Simulation summary

cubic BAs (F-43m), C on As's site next to interstitial H, charge 0, C3v symmetry, local vibrational mode: the 8th highest of 9, 2-fold degenerate, in a phonon gap
functional: r²SCAN
remark: its lab check passed, but had no case like this
isotope shift of the harmonic wavenumber (D in place of the defect's H): -11.7 cm-1
harmonic H/D wavenumber ratio (D in place of the defect's H): 1.028
isotope shift of the harmonic wavenumber (¹³C in place of ¹²C at the defect's C): -5.8 cm-1

zinc-blende GaAs (F-43m), Cu on Ga's site next to a vacancy of As, charge -1, atom: Ga with 3 As at 2.51 to 2.62 Å and 1 Ga at 2.95 Å, 2.0 Å from the defect
functional: PBEsol ΔSCF on r2SCAN geometries
remark: such values missed their lab check, which had only other elements; one k-point can split like atoms by about 0.3 eV; less sure, as charge may have moved towards the hole
core-level Ga 2p binding-energy shift (relative to the perfect crystal): -0.38 eV